Calculated properties

Al4 Cu1 Ir3 (110) [P4/mmm], 8.4 Å thick; r²SCAN (remark: doubtful); DOS within ~0.2 eV of E_F 0.369 states/eV per atom
Ga4Al2P3Sb3 [P3m1], Sn substituting for Ga (site 4 of 4), 1 in 12; r²SCAN+D3(BJ); computed energy gap between occupied and unoccupied states 0.000 eV
Ag1 Ca1 Cu1 Si2 (100) [I4̄m2], 6.2 Å thick; SCAN+rVV10 (remark: doubtful: it includes the strain energy of another functional's geometry); specific surface energy 1.35 J/m²
Cu3 Ru1 Zn4 [P4/mmm], neutral Ru_Zn, pure-element reservoirs, 32-atom supercell; OFR2 (remark: doubtful: it includes the strain energy of another functional's geometry); ΔE_f 1.00 eV
ScCu6O8 [Fm-3m], neutral Sc interstitial, 30-atom cell, from the pure elements; HSE (remark: doubtful: it includes the strain energy of another functional's geometry); ΔE_f -4.07 eV
H1 Nb1 Po2 [R3m]; rVV10; softest optical mode frequency at q = 0 (negative if unstable) 73.92 cm-1
PbSnO3 [R-3], Bi substituting for Sn, 1 in 8; DFT-LDA; net spin magnetisation per cell 1 μ_B; maximum atom-resolved spin moment 0.221 μ_B
TiSn3S6Se2 [R-3m], neutral S vacancy, 24-atom cell, from the pure elements; DFT-LDA (remark: doubtful: it includes the strain energy of another functional's geometry); ΔE_f 1.04 eV
Br3 In1 Tl1 [R3], Ga_Tl (site 1 of 2), 1/6 substitution; DFT-LDA; computed largest gap near E_F 1.508 eV; computed energy gap between occupied and unoccupied states 1.508 eV
Pd5 Se1 [C2/m]; r²SCAN; ΔE_f -0.10 eV per atom
GeSi11 [P31m], Al substituting for Si (site 5 of 5), 1 in 66; DFT-LDA (remark: doubtful: it includes the strain energy of another functional's geometry); ΔE_sub 0.58 eV
Ba3 Pd4 Zn4 [I4̄2m], In_Zn, 1/12 substitution; AM05 (remark: doubtful: it includes the strain energy of another functional's geometry); ΔE_sub -0.36 eV
Ag1 Al1 Sr2 (010) [P2₁/m], 11.6 Å thick; HSE12s (remark: doubtful: it includes the strain energy of another functional's geometry); specific surface energy 0.61 J/m²
Br6 In2 K1 Sc1 [R3], Cd_In (site 2 of 2), 1/6 substitution; LAK; net spin magnetisation per cell 1 μ_B; maximum atom-resolved spin moment 0.330 μ_B
Sc3Zr5N8 [R-3m], neutral N vacancy (next to 2 Sc and 4 Zr), 32-atom cell, from the pure elements; r²SCAN; ΔE_f 3.92 eV
As1 F6 K1 (010) [C2/m], 11.5 Å thick; GGA-PBEsol; valence band maximum below the vacuum level 9.50 eV